Computed values

single Br atom inserted into amorphous Ta₂N, mean value for the set of cells / r²SCAN (remark: not checked against measurements; a cell of the glass isn't fully settled; a most stable site has a host atom moved to another place, and a lower one may have been missed; a site's energy may be too low, if the glass itself settled; a learned potential made the glass) / zero-point vibrational correction to the heat of solution at the most favorable site, from Br₂ gas 0.02 eV